Calculated properties

harmonic transition-state theory on rev-vdW-DF2 predicts that the reaction Ru(tmm)(CO)3* → Ru(CH2C(CH)CH2)(CO)3* + H* on Ru(10-15) precovered with 11.8 H per nm² (1.69 nm² cell, tmm: trimethylenemethane) (remark: this method missed its lab check on clean surfaces' barriers; a ligand is bound by another atom than usual; may be too fast, as any rise to the separated fragments isn't counted) has a log10 of the forward rate constant in s⁻¹ at 200 °C of 2.8, a log10 of the forward rate constant in s⁻¹ at 300 °C of 4.6 and a log10 of the forward rate constant in s⁻¹ at 400 °C of 5.8.

harmonic transition-state theory on r²SCAN+rVV10//rev-vdW-DF2 gives the reaction Cu(CH3)* → Cu* + CH3* on Al/Cu-terminated η2-CuAl(001) (axes b < c < a) (remark: the same calculation in rev-vdW-DF2 missed its lab check on barriers) a log10 of the forward rate constant in s⁻¹ at 200 °C of 4.8, a log10 of the forward rate constant in s⁻¹ at 300 °C of 6.3, a log10 of the forward rate constant in s⁻¹ at 400 °C of 7.3 and a log10 of the reverse reaction rate per site in s⁻¹ at unit coverages and 300 °C of 8.6.

harmonic transition-state theory on optB88-vdW//rev-vdW-DF2 predicts that the reaction AlH3(N(CH3)3)* → AlH3* + N(CH3)3* on Al/Ir-terminated IrAl(110) precovered with 3.9 Al per nm² (surface cell area 1.02 nm²) (remark: the same calculation in rev-vdW-DF2 missed its lab check on clean surfaces' barriers; the surface itself rearranges; the barrier may be far too high, as the path may not begin at the reactant's lowest pose; only an estimate, as no saddle converged; may be too fast, as any rise to the separated fragments isn't counted) has a log10 of the forward rate constant in s⁻¹ at 200 °C of 6.1, a log10 of the forward rate constant in s⁻¹ at 300 °C of 7.6 and a log10 of the forward rate constant in s⁻¹ at 400 °C of 8.6.

harmonic transition-state theory on RPBE//rev-vdW-DF2 gives SiH₄* + Cl* → SiH₃* + HCl* on Mo(321) (7.2 Cl/nm² precoverage) (surface cell area 1.11 nm²) (remark: an adsorbed state may be short-lived; it may split as it lands; the barrier may be far too high, as the path may not begin at the reactant's lowest pose; the layer rearranges into a higher form than its reference, and a lower one may exist; the path's real top is probably higher; a lower path, on which other bonds change too, may exist; only an estimate, as no saddle converged) a common logarithm of the rate constant of the forward reaction in s⁻¹ per site, at 200 °C and unit coverages of -21.0, a common logarithm of the rate constant of the forward reaction in s⁻¹ per site, at 300 °C and unit coverages of -15.1 and a common logarithm of the rate constant of the forward reaction in s⁻¹ per site, at 400 °C and unit coverages of -10.9.

harmonic transition-state theory on r²SCAN+rVV10//rev-vdW-DF2 predicts that the reaction Ir(Me-amd)(CO)2* → Ir(CO)2* + Me-amd* on Ir(111) precovered with 5.6 CO per nm² (1.61 nm² cell, Me-amd: N,N'-dimethylacetamidinate) (remark: the same calculation in rev-vdW-DF2 missed its lab check on clean surfaces' barriers; a lower path may have been missed; DFT didn't follow the whole path; may be too fast, as any rise to the separated fragments isn't counted) has a log10 of the forward rate constant in s⁻¹ at 200 °C of 4.4, a log10 of the forward rate constant in s⁻¹ at 300 °C of 5.7, a log10 of the forward rate constant in s⁻¹ at 400 °C of 6.6 and a log₁₀ of the reaction probability per gas-surface collision at 300 °C, without blocking by the layer of 0.0.

harmonic transition-state theory on RPBE//rev-vdW-DF2 predicts that the cleavage of CH₃NCH₂CH(CH₃)O* into CH₃CHCH₂NCH₃* and O* on the Al/Cu-terminated (101) surface of θ-phase CuAl₂ has a log10 of the forward rate constant in s⁻¹ at 200 °C of 2.1, a log10 of the forward rate constant in s⁻¹ at 300 °C of 4.1 and a log10 of the forward rate constant in s⁻¹ at 400 °C of 5.5.

harmonic transition-state theory on RPBE//rev-vdW-DF2 predicts that the reaction CNH2* → NH2* + C* on Al-terminated Ni2Al3(10-11) has a log10 of the forward rate constant in s⁻¹ at 200 °C of 7.3, a log10 of the forward rate constant in s⁻¹ at 300 °C of 8.4, a log10 of the forward rate constant in s⁻¹ at 400 °C of 9.2 and a log10 of the reverse reaction rate per site in s⁻¹ at unit coverages and 300 °C of -5.7.

harmonic transition-state theory on RPBE//rev-vdW-DF2 predicts that the reaction H2O2* → OOH* + H* on Rh(111) precovered with 3.0 CH2CHCH2 per nm² (1.01 nm² cell) (remark: may be too fast, as any rise to the separated fragments isn't counted; a reactant or product has no intact minimum; the reactant is unbound in this method, so this means little) has a log10 of the forward rate constant in s⁻¹ at 200 °C of 8.0, a log10 of the forward rate constant in s⁻¹ at 300 °C of 8.8 and a log10 of the forward rate constant in s⁻¹ at 400 °C of 9.4.

harmonic transition-state theory on r²SCAN+rVV10//rev-vdW-DF2 gives the reaction Ni(tmeda)Cl2* → Ni(tmeda)Cl* + Cl* on Ni/Si-terminated NiSi(010) (axes b < a < c) (tmeda: tetramethylethylenediamine) (remark: the same calculation in rev-vdW-DF2 missed its lab check on barriers; may be bound too weakly, as this method favours another spin; the barrier may be too low, as DFT didn't follow the whole path; it probably has a faster way to split) a log10 of the forward rate constant in s⁻¹ at 200 °C of 12.1, a log10 of the forward rate constant in s⁻¹ at 300 °C of 12.3, a log10 of the forward rate constant in s⁻¹ at 400 °C of 12.3, a log10 of the reverse reaction rate per site in s⁻¹ at unit coverages and 300 °C of 4.5 and a log10 of the reaction probability per gas-surface collision at 300 °C of 0.0.

harmonic transition-state theory on RPBE//rev-vdW-DF2 predicts that the reaction CH2CCHC* → CHCCHC* + H* on Al/Ru-terminated RuAl(110) has a log10 of the forward rate constant in s⁻¹ at 200 °C of 8.7, a log10 of the forward rate constant in s⁻¹ at 300 °C of 9.4, a log10 of the forward rate constant in s⁻¹ at 400 °C of 10.0 and a log10 of the reverse reaction rate per site in s⁻¹ at unit coverages and 300 °C of 6.4.

harmonic transition-state theory on rev-vdW-DF2 gives the surface step Al(CH₃)₃* → Al(CH₃)₂* + CH₃* on Al-terminated ZrAl₃(110) with the D0₂₃ structure (remark: this method missed its lab check on barriers; it probably has a faster way to split; further bonds break past the saddle) a log10 of the forward rate constant in s⁻¹ at 200 °C of 12.6, a log10 of the forward rate constant in s⁻¹ at 300 °C of 12.6, a log10 of the forward rate constant in s⁻¹ at 400 °C of 12.7, a log10 of the reverse reaction rate per site in s⁻¹ at unit coverages and 300 °C of 11.6 and a log10 of the reaction probability per gas-surface collision at 300 °C of 0.0.

harmonic transition-state theory on r²SCAN+rVV10//rev-vdW-DF2 gives the reaction Hf(cyclo[CCHCHCHCH])CpCl2* → HfCpCl2* + cyclo[CCHCHCHCH]* on Hf/N-terminated HfN(100) (remark: the same calculation in rev-vdW-DF2 missed its lab check on barriers; the saddle is mainly another motion than the bond's breaking) a log10 of the forward rate constant in s⁻¹ at 200 °C of -1.1, a log10 of the forward rate constant in s⁻¹ at 300 °C of 1.3, a log10 of the forward rate constant in s⁻¹ at 400 °C of 3.1 and a log10 of the reverse reaction rate per site in s⁻¹ at unit coverages and 300 °C of 4.5.